K3AsS4 [Pnma, #62] by r2SCAN+rVV10 => electron mass (along b) 0.60 m_e, electron mass (along a) 2.0 m_e, electron mass (along c) 2.5 m_e
Li2B2O8H4 [P21/c, #14] by r2SCAN+rVV10 => mean electron mass 1.40 electron masses
VSb3(PO4)6 [P1] by HSE06 => computed band gap 2.69 eV
InCdCsAs2 [C2/m, #12] by r2SCAN+rVV10 shifted to the HSE06 gap => refractive index at 589 nm (perpendicular to the ab plane) 3.23, refractive index at 589 nm (along b) 3.43, refractive index at 589 nm (along a) 3.82
Sn5PdLa [P4/mmm, #123] by r2SCAN => unscreened plasma energy of free electrons 5.12 eV, least unscreened plasma energy over polarisations 5.00 eV, lowest plasmon 13.36 eV, plasmonic quality −ε1/ε2 at 633 nm 0.59, sunlight absorbed by an opaque piece 28 %, daylight through a 10 nm film 18 %
PtSr2Ge2 [C2/m, #12] by r2SCAN => wavelength (dip in reflectance) 720 nm, reflectance (dip in reflectance) 41 %
Ru2NiSc3 [P4/mmm, #123] by r2SCAN => bulk modulus 139 GPa
Rh5Ti3 [Cmmm, #65] by r2SCAN => reflectance (450 nm) 60 %, reflectance (550 nm) 56 %, reflectance (633 nm) 56 %, reflectance (650 nm) 57 %